First-principles data

Compound & Case & Functional & Remark & Infrared intensity (per cell, field normal to the surface) [km/mol] \\
\hline
Q³ α-cristobalite SiO$_{2}$(101) surface (4.9 SiOH nm⁻²) & band of the symmetric C-H stretch of CH3 bonded to Si (2 modes per cell) at the reacting site after the step O-H* + SiMe3(OMe) → O-SiMe2(OMe)* + CH4, 1.6 nm² cell & GGA-PBEsol & not checked against measurements; the product may have lower forms & 3.4 \\